compound	space group	functional	formation energy [eV per atom]
Pt3Y4Zn	Imm2, no. 44	r²SCAN	-1.09
CFeMgRh2	P4/mmm, no. 123	r²SCAN	-0.18
C14H22Cl4N4	P-1, no. 2	r2SCAN+rVV10	-0.24
CuO6PoSr2	I4/m, no. 87	r²SCAN	-1.81
YFe4Si2	Pnnm	r²SCAN	-0.39
Cl3K7O2	I4/mmm, no. 139	r2SCAN+rVV10	-1.72
BCrNi2O5	Pbam, no. 55	r2SCAN+U	-2.01
F5RbTc	C2/c, no. 15	r²SCAN	-2.69
Ni(H2PO2)2·6H2O	C2/c, no. 15	r2SCAN+rVV10	-1.10
Al2SnTe	I-42d, no. 122	r2SCAN+rVV10	-0.14
Ca7Mg3	C2/m	r²SCAN	-0.02
C10H16O2	P2_1, no. 4	r2SCAN+rVV10	-0.23
ordered Hf0.5Zr0.5Ni	Amm2, no. 38	r²SCAN	-0.48
AgAl3Ca2Ga4	P-4m2, no. 115	r²SCAN	-0.36
Co4Ge2V	R-3m, no. 166	r²SCAN	-0.05
CuGa2Ir2MnV2	P-4m2, no. 115	r²SCAN	-0.38
FOSm	Pnma, no. 62	r²SCAN	-4.12
Ag9In3Sr2	Cmcm, no. 63	r²SCAN	-0.22
C13H19NO3	P2_1, no. 4	r2SCAN+rVV10	-0.23
Cr2FeNRh	Pmm2, no. 25	r²SCAN	-0.26
PaTeClO6	Imma	r²SCAN	-1.86
H7IrMg2	R-3m, no. 166	r²SCAN	-0.38
Mn5(PO4)2(P2O7)2	P21/c	r2SCAN+U	-2.32
As4GaSr4	P4_2/nmc, no. 137	r2SCAN+rVV10	-1.19